Computed values

As2B5Sb3 [R3m, No. 160] by DFT-PBE => mh* (harmonic average over directions) 0.232 mₑ
ordered In0.5Ga0.5AlO3 [Cm, No. 8], +4.5% equibiaxial strain in (010), other strain components zero by DFT-PBE => mh* (harmonic average over directions) 4.817 mₑ
spinel MgGa2O4 [Fd-3m], -3% biaxial strain in the (001) plane by DFT-PBE (remark: doubtful) => mh* (harmonic average over directions) 1.437 mₑ
Al6PAs3Sb2 [P3m1] by optB88-vdW => mh* (harmonic average over directions) 0.272 mₑ
TaNbV2O10 [Amm2], +1% biaxial strain in the (001) plane by PW91 (remark: doubtful) => mh* (harmonic average over directions) 1.856 mₑ
O6SnSrTi2 [P4mm, No. 99] by revPBE (remark: doubtful) => mh* (harmonic average over directions) 0.754 mₑ
ordered Sc0.25Ga0.25Al0.5N [P3m1, No. 156] by PW91 => mh* (harmonic average over directions) 0.865 mₑ
BiCuMn2Se4 [Cm, No. 8], +2% strain along [010], no Poisson relaxation by DFT-PBEsol => mh* (harmonic average over directions) 1.257 mₑ, largest on-site spin moment 3.906 Bohr magnetons, strain energy Es 2.003 meV atom⁻¹, uniaxial stress (+ tensile, − compressive) 1.402 GPa
ordered In0.5Al0.5Sb [Cm, No. 8], +2% [001] uniaxial strain by DFT-PBEsol => mh* (harmonic average over directions) 0.087 mₑ, strain energy Es 2.168 meV atom⁻¹, uniaxial stress (+ tensile, − compressive) 1.107 GPa
ordered W0.5Mo0.5O3 [P4/n, No. 85], -2.25% [100] uniaxial strain by DFT-PBE (remark: doubtful) => mh* (harmonic average over directions) 4.508 mₑ
Mg2O3Zn [P-3m1, No. 164], +0.8% [1-100] uniaxial strain by GLLB-SC => mh* (harmonic average over directions) 1.301 mₑ
ordered MgSn0.5Si0.5O3 [R3, No. 146], -3% [0001] uniaxial strain by DFT-PBEsol (remark: doubtful) => mh* (harmonic average over directions) 2.224 mₑ
ordered Cd0.5Zn0.5Se [P3m1, No. 156], at 6 GPa by DFT-PBEsol => mh* (harmonic average over directions) 0.227 mₑ
InGaZnO4 [R3m], -2.4% uniaxial strain along [0001] by BLYP => mh* (harmonic average over directions) 1.924 mₑ, strain energy Es 3.537 meV atom⁻¹, uniaxial stress (+ tensile, − compressive) -3.649 GPa
CdClInS2 [P2/m, No. 10] by DFT (LDA) => mh* (harmonic average over directions) 0.914 mₑ
cotunnite (PbCl2) [Pnma], +1.5% biaxial strain in the (001) plane by DFT-r2SCAN (remark: doubtful) => mh* (harmonic average over directions) 4.589 mₑ
O6PbSrZr2 [I-42m, No. 121], +3% isotropic strain within the (001) plane by DFT-PBEsol => mh* (harmonic average over directions) 1.596 mₑ, strain energy Es 20.50 meV atom⁻¹, avg. in-plane stress (+ = tension) 7.634 GPa
F4NaP [R-3m, No. 166] by DFT (LDA) => mh* (harmonic average over directions) 3.466 mₑ, Voigt–Reuss–Hill shear modulus 14.62 GPa, modulus of elasticity (Hill average) 41.29 GPa, second-order elastic constant C11 106.7 GPa, second-order elastic constant C12 91.50 GPa
O5TiW [I4mm, No. 107] by DFT-r2SCAN (remark: doubtful) => mh* (harmonic average over directions) 1.452 mₑ
Mg7S5Se2 [I-4m2] by DFT-PBEsol (remark: doubtful) => mh* (harmonic average over directions) 1.084 mₑ
AgBP2S6, sheet by DFT-PBE => mh* (harmonic average over directions) 0.839 mₑ
BiNbO6Sr2 [I4/m, No. 87], at 5 GPa by mBJ => mh* (harmonic average over directions) 0.436 mₑ
Ta2O5 [Pmm2], +1.6% biaxial strain in the (001) plane by DFT-PBE => mh* (harmonic average over directions) 1.808 mₑ
Br2IRbSn [P4/mmm, No. 123] by DFT-PBEsol (remark: doubtful: the gap is so narrow that the bands may be inverted) => mh* (harmonic average over directions) 0.046 mₑ